Computed values

formula & symmetry & method & Drude plasma energy ħω_p [eV] \\
\hline
ZnBN & No. 166 & r2SCAN+rVV10, from the optical spectrum & 4.99 \\
Li$_2$MgIn$_2$ & No. 166 & r2SCAN, from the optical spectrum & 5.14 \\